With r2SCAN+U, we obtain for orthorhombic Zn2FeO3 (Cmc21, orthorhombic) a density of 5.38 g/cm³ and an energy above competing phases of 30 meV/atom. Calculations on LaIr2SnSi (P4/nmm) with r²SCAN yield a density of 11.46 g/cm³, an energy above competing phases of 2 meV/atom, a cohesive energy of 6.15 eV/atom and a states at Fermi level of 0.43 per eV per atom. Calculations on rhombohedral Po2S (R3m, rhombohedral) with r2SCAN+rVV10 yield a density of 7.89 g/cm³, an energy above competing phases of 11 meV/atom and a cohesive energy of 2.66 eV/atom. Calculations on Mg4Mn2GeO8 (I4/mmm) with r²SCAN yield a density of 4.35 g/cm³, an energy above competing phases of 53 meV/atom and a cohesive energy of 5.11 eV/atom. Calculations on RbMn2FeS4 (P2) with r²SCAN yield a density of 2.93 g/cm³ and a cohesive energy of 4.00 eV/atom. With r²SCAN, we obtain for LiAg2Se2 (P-3m1) a density of 6.05 g/cm³, an energy above competing phases of 94 meV/atom, a cohesive energy of 2.89 eV/atom and a states at Fermi level of 0.67 per eV per atom. With r²SCAN, we obtain for orthorhombic Er7Ir2Po2 (Imm2, orthorhombic) a density of 11.10 g/cm³, an energy above competing phases of -19 meV/atom and a states at Fermi level of 0.61 per eV per atom. Calculations on monoclinic Ni5Zr3Te6 (Cm, monoclinic) with r2SCAN+rVV10 yield a density of 6.94 g/cm³, an energy above competing phases of 90 meV/atom, a cohesive energy of 4.72 eV/atom and a states at Fermi level of 0.30 per eV per atom. With GGA-PBE, we obtain for tetragonal Ti5Ga3 (I4/mcm, tetragonal) a density of 5.68 g/cm³, an energy above competing phases of -10 meV/atom, a cohesive energy of 4.71 eV/atom and a states at Fermi level of 0.99 per eV per atom. Calculations on monoclinic Sr2GeAs2 (P21/c, monoclinic) with r2SCAN+rVV10 yield a density of 4.82 g/cm³, an energy above competing phases of 23 meV/atom and a cohesive energy of 3.87 eV/atom. Calculations on rhombohedral LaCl (R-3m, rhombohedral) with r²SCAN yield a density of 4.20 g/cm³, a cohesive energy of 4.41 eV/atom and a states at Fermi level of 0.249 per eV per atom. Calculations on Lu4Zn15 (C2/m) with r²SCAN yield a density of 8.68 g/cm³, a cohesive energy of 2.39 eV/atom and a states at Fermi level of 0.38 per eV per atom.